DFT results

At the LDA level, Sc3CoRuNi in I4/mmm, No. 139 (remark: doubtful: it includes the strain energy of another functional's geometry) shows a ΔE_mix vs. P4/mmm Sc3Ru2Ni and P4/mmm Sc3Co2Ni of -22.98 meV per atom.